Computed values

HfZr2MoC4 in R3m, no. 160, (11-20) slab, thickness t = 8.1 Å by HSE06 → electron work function 3.44 eV
Li2CdSb in Fm-3m, no. 225, (110) slab, thickness t = 4.7 Å by MS-PBEl → electron work function 3.48 eV
TiRhAs in Pnma, no. 62, zirconium on the titanium site, 25% Zr-doped by sX-LDA (remark: doubtful: the average over energy may be far from the value at the Fermi level itself, and can even change the other way) → D(E) averaged from about 0.4 eV below to about 0.4 eV above EF 0.272 states/eV per atom
ScNiAl2 in Cmcm, no. 63 by r²SCAN → ΔHf -0.70 eV/atom